First-principles data

When a neutral F interstitial in KSnFBr2 in P21/m (30-atom cell) is calculated with r2SCAN+D3(BJ), the calculated largest energy gap near the Fermi level is 2.596 eV and the calculated HOMO-LUMO energy gap ΔE$_{HL}$ is 0.425 eV.